Formula & Space group & System & Theory & Density of states N(E) averaged over approximately E_F ± 0.4 eV [states/eV per atom] \\
\hline
NbTa4TiC6 & Pmm2 & substitutional Hf on the Ti site (Hf_Ti), 1 of 4 replaced & DFT-r2SCAN & 0.305 \\
Ir9Ti2Sc & P4/mmm & - & HSEsol & 0.662 \\